Hf3Si3N8 in C2, #5 was studied in MACE-MPA-0 (machine-learned potential), where its Hill-averaged shear modulus GH equals 55.73 GPa, its Hill Young's modulus EH equals 150.4 GPa, its Poisson's ratio νH in the Hill approximation equals 0.350, its isotropic aggregate VP equals 5.727 km s⁻¹, its polycrystalline transverse sound velocity equals 2.753 km s⁻¹ and its elastic Debye temperature θD equals 404.7 K.
Within Stillinger-Weber (force field), Zn4SSe2Te in Amm2, #38 is found to have a Hill-averaged shear modulus GH of 34.15 GPa, a Hill Young's modulus EH of 89.63 GPa, a Poisson's ratio νH in the Hill approximation of 0.312, an isotropic aggregate VP of 4.955 km s⁻¹, a polycrystalline transverse sound velocity of 2.589 km s⁻¹ and an elastic Debye temperature θD of 300.7 K.
Within MACE-MPA-0 (machine-learned potential), MnFe2PtGe2 in P3m1, #156 is found to have a Hill-averaged shear modulus GH of 24.41 GPa, a Hill Young's modulus EH of 65.13 GPa, an elastic stiffness c11 of 160.7 GPa, an elastic stiffness c12 of 89.11 GPa, an elastic stiffness c13 of 18.78 GPa and an elastic stiffness c33 of 80.81 GPa.
InGaAlP3 in P3m1, #156 (on the lattice of InGaAlAs3) was studied in PET-OMat-S (machine-learned potential), where its Hill-averaged shear modulus GH equals 36.09 GPa, its Hill Young's modulus EH equals 82.24 GPa, its elastic stiffness c11 equals 88.35 GPa, its elastic stiffness c12 equals 16.00 GPa, its elastic stiffness c13 equals 8.46 GPa and its elastic stiffness c33 equals 99.62 GPa.
MnCoPdPt in Pmm2, #25 was studied in MACE-MPA-0 (machine-learned potential) (remark: not the ground state), where its Hill-averaged shear modulus GH equals 78.29 GPa, its Hill Young's modulus EH equals 204.9 GPa, its Poisson's ratio νH in the Hill approximation equals 0.308, its isotropic aggregate VP equals 4.822 km s⁻¹, its polycrystalline transverse sound velocity equals 2.538 km s⁻¹ and its elastic Debye temperature θD equals 349.0 K.
Within PET-OMat-S (machine-learned potential), CoNi3Ge2Si2 in Pm is found to have a Hill-averaged shear modulus GH of 64.45 GPa, a Hill Young's modulus EH of 170.0 GPa, a Poisson's ratio νH in the Hill approximation of 0.319, an isotropic aggregate VP of 5.845 km s⁻¹, a polycrystalline transverse sound velocity of 3.013 km s⁻¹ and an elastic Debye temperature θD of 429.8 K.
Within PET-OMat-S (machine-learned potential), TiNbCrN3 in P-3m1 (P-3m1 order with 33% unlike pairs) is found to have a Hill-averaged shear modulus GH of 119.9 GPa, a Hill Young's modulus EH of 311.4 GPa, a highest Γ-point phonon frequency of the simulation cell of 571.4 cm-1, a ΔE relative to the P3m1 configuration of 1.881 meV/atom, a Poisson's ratio νH in the Hill approximation of 0.298 and an isotropic aggregate VP of 7.916 km s⁻¹.
Within MACE-MPA-0 (machine-learned potential), In3PAs2 in Pmm2 is found to have a Hill-averaged shear modulus GH of 23.24 GPa, a Hill Young's modulus EH of 61.53 GPa, a Poisson's ratio νH in the Hill approximation of 0.324, a Vickers hardness predicted by an empirical model of 3.508 GPa, an isotropic aggregate VP of 4.190 km s⁻¹ and a polycrystalline transverse sound velocity of 2.138 km s⁻¹.